crystal, symmetry, theory, result
gold indium oxide AuInO₂, "P3m1, #156", DFT-PBEsol, average volume per atom 16.5 Å^3/atom
magnesium hafnium arsenide MgHfAs₂, "I4̄2d, #122", DFT-PBE, shear modulus (VRH average) 12.38 GPa; Hill Young's modulus EH 34.46 GPa; elastic stiffness constant C11 66.96 GPa; elastic stiffness constant C12 45.56 GPa; elastic stiffness constant C13 47.74 GPa